{"formula": "rammelsbergite (NiAs2)", "sg": "Pnnm", "case": "Cu substituting for Ni, 1 in 8", "xc": "DFT (r2SCAN)", "remark": "doubtful: the k-mesh, or the interpolation on it, may be too coarse", "lattice constant a [Å]": 4.729, "lattice constant c [Å]": 3.604}
{"formula": "CoNiGeSi", "sg": "#31", "xc": "DFT-PBEsol", "lattice constant a [Å]": 3.217, "lattice constant b [Å]": 5.245, "lattice constant c [Å]": 5.786, "density [g/cm³]": 7.427, "mean distance to the nearest neighbour [Å]": 2.280, "shortest distance between two atoms [Å]": 2.237}
{"formula": "Pt2Mo-type VNi2(110) surface", "case": "8.1 Å film", "xc": "DFT (LDA)", "remark": "doubtful: it includes the strain energy of another functional's geometry", "surface energy [J/m²]": 3.03}
{"formula": "Au2InGa2(0001) surface", "sg": "#194", "case": "12.8 Å film", "xc": "DFT (r2SCAN)", "mean distance to the nearest neighbour [Å]": 2.627, "distance between the film's outermost nuclei [Å]": 10.79, "shortest distance between two atoms [Å]": 2.548}
{"formula": "CdZnSe2(11-20) surface", "sg": "#160", "case": "12.6 Å film", "xc": "PET-OMat-S+D3(BJ) (machine-learned potential)", "surface energy [J/m²]": 0.44}
{"formula": "TiN", "sg": "I4/mmm", "case": "Cl substituting for N, under -1% of biaxial strain in the (001) plane, 1 in 16", "xc": "SevenNet-l3i5 (machine-learned potential)", "substitution energy [eV]": 4.28}
{"formula": "TiMoN2", "sg": "P-3m1", "xc": "DFT-PBEsol", "density of states within about 0.2 eV of the Fermi level [states/eV per atom]": 0.268, "mean Fermi velocity [10⁵ m/s]": 3.672, "shear modulus (Hill average) [GPa]": 228.0, "Young's modulus (Hill average) [GPa]": 557.7, "elastic constant C11 [GPa]": 558.7, "elastic constant C12 [GPa]": 199.6}
{"formula": "In2GaAlO6", "sg": "R3", "case": "neutral In-on-Al antisite, 40-atom cell, from the pure elements", "xc": "DFT (LDA)", "remark": "doubtful: it includes the strain energy of another functional's geometry", "formation energy [eV]": 3.92}
{"formula": "Pd3Ni3GeSi2", "sg": "P-6", "case": "In substituting for Si (next to 6 Ni and 3 Pd), 25% In", "xc": "DFT-PBEsol", "lattice constant a [Å]": 6.078, "lattice constant c [Å]": 3.703, "mean distance from the doped site to its 9 nearest neighbours [Å]": 2.572, "change in volume per atom [%]": 4.468}
{"formula": "Co3Ga", "sg": "P63/mmc", "case": "(0001) surface, 8.1 Å film", "xc": "WC", "density of states within about 0.2 eV of the Fermi level [states/eV per atom]": 1.232, "spin polarisation near the Fermi level [%]": -72.31, "largest spin moment on one atom [μB]": 1.566}
{"formula": "Si6Ge5C", "sg": "#8", "xc": "hybrid DFT (HSE06)", "theoretical widest gap near the Fermi level [eV]": 0.711, "theoretical gap between filled and empty levels [eV]": 0.711}
{"formula": "Y2Ni2BiSb(11-20) surface", "sg": "#160", "case": "4.5 Å film", "xc": "DFT (r2SCAN)", "electron affinity [eV]": 3.09}
{"formula": "TiW4(110) surface", "sg": "#12", "case": "8.4 Å film", "xc": "DFT-PBEsol", "surface energy [J/m²]": 3.71}
{"formula": "CdHgSeTe", "sg": "#25", "case": "point defect Cl_Te, 12.5% Cl", "xc": "DFT-PBEsol", "theoretical gap between filled and empty levels [eV]": 0.000}
{"formula": "cinnabar-type HgSe", "case": "point defect Se_Hg[0], 24-atom cell, Se-rich", "xc": "PET-OMAD-S (machine-learned potential)", "formation energy [eV]": 0.81}
{"formula": "CoNi2Si6(11-20) surface", "sg": "#164", "case": "3.8 Å film", "xc": "DFT-PBE", "density of states within about 0.2 eV of the Fermi level [states/eV per atom]": 0.439}
{"formula": "ZrGeTe4(110) surface", "sg": "#36", "case": "11.5 Å film", "xc": "DFT-PBE", "surface energy [J/m²]": 0.51}
{"formula": "PaSO", "sg": "#216", "case": "point defect N_S, 1 in 8", "xc": "DFT-PBEsol", "density of states within about 0.4 eV of the Fermi level [states/eV per atom]": 1.450}
{"formula": "GeSi3C4", "sg": "P3m1", "case": "In substituting for Si (site 2 of 3), 16.7% In", "xc": "PBE0", "remark": "doubtful", "net spin moment of the cell [μB]": 0.121, "largest spin moment on one atom [μB]": 0.068}
{"formula": "marcasite-type OsP2(010) surface", "case": "8.8 Å film", "xc": "AM05", "electron affinity [eV]": 5.00}
{"formula": "GaGeTe", "case": "point defect v_Te[0] in a sheet, 24-atom cell, from the pure elements", "xc": "PET-OMat-S (machine-learned potential)", "formation energy [eV]": 2.40}
{"formula": "Ge3Si", "sg": "P3m1", "case": "(11-20) surface, 6.0 Å film, hydrogen-capped", "xc": "optB88-vdW", "electron affinity [eV]": 3.31}
{"formula": "Ge7Si", "sg": "#146", "case": "point defect B_Si, 1 in 4", "xc": "GFN1-xTB (tight binding)", "density of states within about 0.4 eV of the Fermi level [states/eV per atom]": 0.187}
{"formula": "Cd5SSe4(100) surface", "sg": "#44", "case": "4.3 Å film", "xc": "DFT (r2SCAN)", "ionization potential [eV]": 6.03}